{"compound": "BaMgTe2O7", "space_group": "Ama2", "system": "holes", "method": "r2SCAN + SOC", "Seebeck coefficient at 900 K (doping 1e+18 per cm³) [μV/K]": 755, "Seebeck coefficient at 900 K (doping 1e+19 per cm³) [μV/K]": 556, "Seebeck coefficient at 900 K (doping 1e+20 per cm³) [μV/K]": 358, "Seebeck coefficient at 900 K (doping 1e+21 per cm³) [μV/K]": 165}
{"compound": "In5SnSb3Te", "space_group": "#1", "system": "n-type conduction", "method": "HSE06 + SOC", "Seebeck coefficient at 900 K (doping 1e+18 per cm³) [μV/K]": -97, "Seebeck coefficient at 900 K (doping 1e+19 per cm³) [μV/K]": -102}
{"compound": "SiS2 (silicon(IV) sulfide)", "space_group": "#14", "system": "n-type conduction", "method": "HSE06 + SOC", "Seebeck coefficient at 900 K (doping 1e+18 per cm³) [μV/K]": -664, "Seebeck coefficient at 900 K (doping 1e+19 per cm³) [μV/K]": -468, "Seebeck coefficient at 900 K (doping 1e+20 per cm³) [μV/K]": -285, "Seebeck coefficient at 900 K (doping 1e+21 per cm³) [μV/K]": -141}
{"compound": "Ba2CaWN4", "space_group": "#70", "system": "hole-type charge carriers", "method": "r2SCAN + SOC", "Seebeck coefficient at 900 K (doping 1e+18 per cm³) [μV/K]": 725, "Seebeck coefficient at 900 K (doping 1e+19 per cm³) [μV/K]": 526, "Seebeck coefficient at 900 K (doping 1e+20 per cm³) [μV/K]": 328, "Seebeck coefficient at 900 K (doping 1e+21 per cm³) [μV/K]": 134}